Calculated properties

YCuSb (P63/mmc), (10-12) surface by r²SCAN → surface energy γ 1.16 J m⁻²